DFT results

BeMnSi2O6 [C2/c] | r²SCAN+U | electron effective mass m_n* (density of states): 0.52 m0 | N_c at 300 K: 9.4e+18 cm⁻³ | energy separation to the next conduction band of the same spin: 0.79 eV | effective mass of holes: 26 m0 | hole density-of-states effective mass: 14 m0 | valence band effective density of states N_v at 300 K: 1.4e+21 cm⁻³
EuFrPS₄ [#11] | r²SCAN+rVV10 | electron effective mass m_n* (density of states): 0.61 m0 | N_c at 300 K: 1.2e+19 cm⁻³ | energy separation to the next conduction band of the same spin: 0.38 eV | separation between the spin-up and spin-down conduction band minima: 0.00 eV | hole density-of-states effective mass: 18 m0 | valence band effective density of states N_v at 300 K: 1.9e+21 cm⁻³
CsTl2InCl6 [R-3] | r²SCAN+rVV10 | electron effective mass m_n* (density of states): 6.1 m0 | N_c at 300 K: 3.8e+20 cm⁻³ | E_CB2 − E_CB1: 0.47 eV | effective mass of holes: 2.0 m0 | hole density-of-states effective mass: 2.0 m0 | valence band effective density of states N_v at 300 K: 6.9e+19 cm⁻³
MgNi₂O₆Te [#14] | r²SCAN+U | electron effective mass m_n* (density of states): 0.39 m0 | N_c at 300 K: 6.1e+18 cm⁻³ | energy separation to the next conduction band of the same spin: 0.82 eV | effective mass of holes: 8.7 m0 | hole density-of-states effective mass: 13 m0 | valence band effective density of states N_v at 300 K: 1.2e+21 cm⁻³